Computed values

amorphous-phase InGaZnO₄, O atom (bonded to 2 In and 2 Zn; 3.17 Å from the defect) at interstitial H (charge +1; as a hydroxyl; nearest metals Ga at 2.5 Å, In at 2.7 Å, In at 2.8 Å, Ga at 3.1 Å and In at 3.1 Å) / r²SCAN (remark: not checked against measurements; a learned potential made the glass; without the cell's charged background, about 0.2 eV higher per unit of positive charge; with the core hole its sign may differ) / initial-state O 1s binding-energy shift (relative to its element's mean in the defect-free film): 0.48 eV / initial-state O 1s binding-energy shift (relative to the same atom without the defect): 0.08 eV
single Hf adatom on D022-Al₃Hf(112) with Al termination, as-cleaved surface cell kept, top atoms shifted to the lowest minimum found / GGA-PBEsol (remark: not checked against measurements; its lowest form is Hf on Al's site plus Al adatom) / effective formation energy (against the bulk, stoichiometric crystal at 300 °C): 1.69 eV
gas-phase insertion Pt(MeCp)(CH3)3 + SiCl2 → Pt(SiCl2CH3)(MeCp)(CH3)2 / r2SCAN-D4//ωB97X-D3(BJ) (remark: the same calculation in ωB97M-V missed its lab check on transition metals' reaction enthalpies) / reaction enthalpy at 298 K: -306.0 kJ/mol
TiN (100), bare, reaction RuCp2 → C10H9Ru* + H* (by C-H scission, with the H going to the surface's N; RuCp2 = bis(cyclopentadienyl)ruthenium) at a full inhibitor layer of butylphosphonic acid (bound by BuPO3H2 → PC4H10O3* + ½ H2; 5.6 per nm²), supercell area of 1.78 nm² / rev-vdW-DF2//r2SCAN+rVV10 (remark: not checked against measurements; a surface atom is drawn up, over an unknown barrier; from a constrained structure, not a true saddle; its electronic state is in doubt) / activation barrier (from the adsorbed state): 14.76 eV
gaseous Te(tBu), name: (tert-butyl)tellurium / PBE0-D3(BJ)//ωB97X-D3(BJ) (remark: not checked against measurements) / vertical ionization energy: 7.95 eV / adiabatic ionization energy: 7.89 eV / vertical electron affinity: 1.68 eV / adiabatic electron affinity: 1.74 eV / anion vertical detachment energy: 1.75 eV
dissociation of MoO₂Cl₂* into MoO₂Cl* and Cl* on the Si-terminated (112) surface of tetragonal MoSi₂ precovered with 16.9 Si/nm², A = 1.24 nm² / harmonic transition-state theory on optB88-vdW//rev-vdW-DF2 (remark: the same calculation in rev-vdW-DF2 missed its lab check on clean surfaces' barriers; the layer has a lower arrangement that the search missed; the surface itself rearranges; counts from the reactant's rearranged layer; may be too fast, as any rise to the separated fragments isn't counted) / log10 of the reaction probability per collision from the gas (300 °C): 0.0
*NbI₅ + *SiI₃ → *NbI₄ + *SiI₄ on Si-terminated NbSi₂(101̄2) / harmonic transition-state theory on r2SCAN+rVV10//rev-vdW-DF2 (remark: the same calculation in rev-vdW-DF2 missed its lab check on barriers; close to its periodic image, so may depend on the cell's size; further bonds break past the saddle) / log10 of the forward rate constant in s⁻¹ (200 °C, per site at unit coverages): 6.8 / log10 of the forward rate constant in s⁻¹ (300 °C, per site at unit coverages): 7.9 / log10 of the forward rate constant in s⁻¹ (400 °C, per site at unit coverages): 8.6
the gas-phase reaction NHNH → NHN + H / optB88-vdW//PBE0-D3(BJ) (remark: not checked against measurements) / reaction enthalpy at 298 K: 255.4 kJ/mol
amorphous MoO3 with 4.1 OH per nm² (a model of molybdenum's native oxide), reaction O-H* + MoOF4 → O-MoOF3* + HF, 1.46 nm² cell, gas at 10 Pa / transition-state theory on HSE06-D3(BJ)//r2SCAN+rVV10 (remark: r2SCAN+rVV10 missed its lab check on sticking probabilities; a lower path may exist; from a constrained structure, not a true saddle; one patch of a glass that a learned potential made; other bonds change too; the product isn't quite the equation's; with estimated vibrations) / log10 of the net rate per site in s⁻¹, ignoring competing reactions (150 °C): -1.3 / log10 of the net rate per site in s⁻¹, ignoring competing reactions (250 °C): -0.5 / log10 of the net rate per site in s⁻¹, ignoring competing reactions (350 °C): 0.0 / log10 of the net rate per site in s⁻¹, ignoring competing reactions (450 °C): 0.3
amorphous In-Ga-Zn oxide (In:Ga:Zn = 1:1:2), O atom (bonded to 1 Ga and 2 Zn; 1.70 Å from the defect) at an O vacancy holding two H (charge +2; as one H on metal and a hydroxyl; the missing O was bonded to 1 In and 3 Zn; nearest metals Zn at 2.0 Å, Zn at 2.0 Å, In at 2.1 Å, Zn at 2.4 Å and Zn at 3.6 Å) / HSE06 on r2SCAN geometries (remark: such values missed their lab check; a learned potential made the glass) / quadrupole coupling C_Q of ¹⁷O: -4.96 MHz
Mo(110) (clean surface), surface Mo atom (bonded to 2 H and 10 Mo, and to P of the adsorbate; 0.1 Å above the adsorbate-free surface's top heavy atom) beside intact adsorbed PH3, surface coverage 0.89 nm⁻² / r2SCAN+rVV10 (remark: at best metastable, as a reacted form is lower) / shortest bond length Mo-H: 2.11 Å / longest bond length Mo-H: 2.12 Å / shortest bond length Mo-Mo: 2.72 Å / longest bond length Mo-Mo: 3.17 Å / bond length Mo-P (to the adsorbate): 2.86 Å
amorphous SiO₂ with 4.1 × 10¹⁴ F atoms/cm², etch step (*O)2SiF2 + CF4(g) → (*O)SiF3 + *OCF3 (CF4 breaking the Si-O back bond), central Si with r(Si–F) = 1.56, 1.58 Å and r(Si–O) = 1.60, 1.61 Å before reaction, scissile bond 1.61 Å, A_cell = 1.45 nm² / r2SCAN+rVV10 (remark: one patch of a glass that a learned potential made; one site of one small amorphous model; the surface is metastable, as it has a lower form) / Si-F distance at the transition state (a bond that the reaction forms): 1.74 Å / O-C distance at the transition state (a bond that the reaction forms): 2.31 Å / F-C distance at the transition state (a bond that the reaction breaks): 2.26 Å / Si-O distance at the transition state (a bond that the reaction breaks): 1.71 Å / lower bound on the transition state's imaginary frequency: 213 cm-1
Ru(0001) (clean surface), O atom (bonded to C, and to Ru of the surface; accepting an H bond from O) of intact adsorbed acetylacetone (enol), surface coverage 0.99 nm⁻² / r2SCAN ΔSCF on r2SCAN+rVV10 geometries (remark: not checked against measurements) / core-level O 1s binding-energy shift (relative to O bonded to C in gaseous Hacac, after adding the adsorbate-free surface's work function): -1.04 eV / initial-state part of the O 1s shift (relative to O bonded to C in gaseous Hacac, after adding the adsorbate-free surface's work function): 1.83 eV / final-state (screening) part of the O 1s shift (relative to O bonded to C in gaseous Hacac, after adding the adsorbate-free surface's work function): -2.87 eV
Ga substituting for Ag at the Σ5 (310)[001] symmetric tilt grain boundary in fcc Ag, one Ga atom per 0.27 nm² of boundary, pulled along its normal at 0 K with the lateral lattice held, 40-site bicrystal 4.1 Å across at its narrowest with boundaries 13 Å apart, strain counted from the clean bicrystal's length, tension positive / r²SCAN (remark: not fully relaxed) / normal stress (at 14.25% strain): 6.1 GPa / normal stress (at 15% strain): 6.3 GPa
a-HfO₂ slab with 6.7 surface OH per nm², reaction O-H* + Hf(NMe2)4 → O-Hf(NMe2)3* + HNMe2 (Hf(NMe2)4 = tetrakis(dimethylamido)hafnium) at a full inhibitor layer of pyrrole (bound by pyrrole + OH* → C4H4N* + H2O; 3.3 per nm²), supercell area of 1.19 nm² / HSE06-D3(BJ)//r2SCAN+rVV10 (remark: not checked against measurements; one patch of a glass that a learned potential made) / reaction energy (from the separated reactants to the adsorbed products): -0.40 eV / reaction energy (from the separated reactants to the separated products): -1.01 eV
bare β-Si3N4(0001), band of the symmetric Si-N stretch of N bonded to Hf and two Si (mixed with the skeletal bend at Si bonded to Cl, Hf and three N; one mode per cell) at the reacting site after the step HfCl4 → HfCl3* + Cl*, 1.5 nm² cell / GGA-PBEsol (remark: not checked against measurements; the product may have lower forms; less sure, as it couples to atoms that were held; rough, from few k-points) / infrared intensity (per cell, summed over both in-plane directions): 10 km/mol
polar orthorhombic (Pca21) Hf0.5Zr0.5O2 with Al on 12.5% of the cation sites, Ce on 6.25% of the cation sites and compensating vacancies on 3.12% of the O sites, stress-free, one quasi-random Hf13Zr13Al4Ce2O62 cell, single domain, axis 1 the long one and 3 along the polarization as counted from fluorite / GGA-PBEsol (remark: not checked against measurements) / piezoelectric constant d33,f of a clamped film (along c): -6.31 pm/V
hexagonal BN, defect pair of a B vacancy and a H interstitial defect, at the measured lattice, charge -1, spin 1/2, about C2v symmetry, nucleus: B with 3 N at 1.41 to 1.48 Å, 1.41 Å from the atom with the most spin, mean of 2 alike / HSE / quadrupole coupling eQVzz/h of ¹¹B: 3.45 MHz / field-gradient asymmetry η: 0.30 / net spin on the atom (in its Voronoi cell): 0.012 electrons / net s spin on the atom (in its PAW sphere): 0.002 electrons / net p spin on the atom (in its PAW sphere): 0.005 electrons
4H-SiC (space group P6₃mc), vanadium atom occupying a Si lattice site, at a cubic (k) Si lattice site, total spin moment 1 μB in the 0 charge state and 2 μB in the -1 charge state / HISS (remark: such values missed their lab check) / relaxation energy (charge 0, from the geometry of charge -1): 0.43 eV / Huang Rhys factor (charge 0, from the geometry of charge -1): 4.8 / effective phonon energy (charge 0, along the 0/-1 configuration coordinate): 85 meV / relaxation energy (charge -1, from the geometry of charge 0): 0.43 eV / Huang Rhys factor (charge -1, from the geometry of charge 0): 4.9 / effective phonon energy (charge -1, along the 0/-1 configuration coordinate): 83 meV
rutile GeO₂ (space group P4₂/mnm), O vacancy, charge +1, spin 1/2, about C2v symmetry, nucleus: O with 3 Ge at 1.85 to 1.95 Å, 3.35 Å from the atom with the most spin, mean of 4 alike / PBEsol on HSE06 geometries (remark: this charge is never the stable one) / isotropic ¹⁷O hyperfine coupling a: -14.1 MHz / axial ¹⁷O hyperfine coupling b (A∥ = a + 2b): -2.15 MHz / quadrupole coupling eQVzz/h of ¹⁷O: 7.26 MHz / net spin on the atom (in its Voronoi cell): 0.018 electrons
wurtzite AlN alloyed with Sc at 33.3% of the cation sites, (0001) layer biaxially strained by +3%, one Al₃₂Sc₁₆N₄₈ quasirandom cell, no configurational averaging / r2SCAN+rVV10 / mean Born effective charge of Al (perpendicular to c): 2.65 e / mean Born effective charge of Al (along c): 2.87 e / mean Born effective charge of Sc (perpendicular to c): 2.98 e / mean Born effective charge of Sc (along c): 3.38 e / mean Born effective charge of N (perpendicular to c): -2.76 e / mean Born effective charge of N (along c): -3.04 e
wurtzite AlN with Lu on 8.33% of the cation sites, (0001) film at -1% biaxial strain, one quasi-random Al44Lu4N48 cell, single domain / DFT-LDA (remark: not checked against measurements) / piezoelectric constant e33: 1.61 C/m² / piezoelectric constant e31: -0.74 C/m² / piezoelectric constant e15: -0.42 C/m² / piezoelectric constant e31,f of a clamped film: -1.33 C/m²
AbA–CbC bilayer heterostructure with WSe₂ beneath H-WSTe (atomic planes Te, W, S from the top down), stacking notation starts at the bottom, capitals mark anions, common in-plane lattice imposed on the layers / rev-vdW-DF2 (remark: not checked against measurements; sensitive to the choice of valence shells) / energy relative to AbA BaB stacking: 12.87 meV per unit cell / interlayer spacing between the facing atomic planes: 3.105 Å
gas-phase reaction GaMe2(NEt2) → GaMe(NEt2) + Me / CCSD(T)//PBE0-D3(BJ) (remark: not checked against measurements) / bond dissociation enthalpy at 298 K: 324.6 kJ/mol
wurtzite GaN with La on 16.7% of the cation sites, stress-free, one quasi-random Ga40La8N48 cell, lowest unconstrained path found for polarization reversal in 48 formula units / r2SCAN+rVV10 / volume per cation site (at the transition state): 26.00 Å³ / c/a ratio (at the transition state): 1.648 / theoretical band gap (at the transition state): 1.6 eV
otherwise H-passivated Si(001)-2×1 surface, reaction SiH3CH3(g) → SiH3* + CH3* (dissociative adsorption; SiH3 goes to the Ge atom and CH3 to the Si atom) at the two atoms of one dimer (bare Si and bare Ge), surface supercell of 2.36 nm² / transition-state theory on HSE06-D3(BJ)//r2SCAN+rVV10 (remark: r2SCAN+rVV10 missed its lab check on barriers) / log10 of the rate constant of crossing the barrier in s⁻¹ (from the adsorbed state, 800 °C): 5.6 / log10 of the rate constant of crossing the barrier in s⁻¹ (from the adsorbed state, 1000 °C): 6.6
substitutional W at the Al site of the Σ5 (310)[001] symmetric tilt grain boundary in CsCl-type IrAl, on an Al site at a distance of 1.3 Å from the grain boundary plane, 1 solute atom per 0.85 nm² of boundary / r²SCAN (remark: not checked against measurements) / segregation energy from a substitutional site in bulk IrAl (negative if bound): -1.45 eV
fluorinated (111) surface of cubic bixbyite Y₂O₃, 3.1 F atoms/nm², reaction YCl* + F* + SiCl4(g) → YCl2* + SiFCl3(g) at a top Y atom (originally bonded to 3 O and 3 F), cell area 1.94 nm² / RPBE//r2SCAN+rVV10 (remark: not checked against measurements; a state may be metastable) / reaction energy of the ligand's uptake: -0.22 eV
the aqueous cleavage of the Si-O bond of Si(OH)3-OSi(OH)3 (a cluster model of SiO2) by OH⁻, 6 further explicit waters, etchant at 1 mol/L, associative path / ωB97M-V/SMD//B3LYP-D4 (remark: this method missed its lab check) / Gibbs energy barrier at 25 °C (largest rise from the reactants or any minimum reached first): 58.3 kJ/mol / log10 of the Eyring rate per bond in s⁻¹ (25 °C, 1 mol/L of etchant): 2.6 / log10 of the second-order Eyring rate constant per bond in L mol⁻¹ s⁻¹ (25 °C, dilute limit): 9.3
gas-phase dissociative ionization e⁻ + MoO2Cl(OMe) → MoO2Cl + OCH3⁺ (rearranged) + 2 e⁻ / ωB97M-V//ωB97X-D3(BJ) (remark: not checked against measurements) / thermochemical threshold energy at 0 K: 11.22 eV
gas-phase DEA reaction RuOCl₃ + e⁻ → RuOCl₂ + Cl⁻ / ωB97M-V//ωB97X-D3(BJ) (remark: not checked against measurements; a ground state's spin is unsure) / thermochemical threshold energy at 0 K: -1.44 eV
diamond cubic Si (space group Fd3̄m), Co interstitial defect, total spin moment of 2 μB in the +1 charge state and 1 μB in the 0 charge state / r2SCAN + one-dimensional multiphonon theory with HSE06 coupling (remark: the spin is unsure; from an extrapolated curve; other routes probably dominate; such values missed their lab check badly, and real capture can be far faster) / direct multiphonon capture cross-section at 300 K (electron capture at charge +1): 1.5e-16 cm²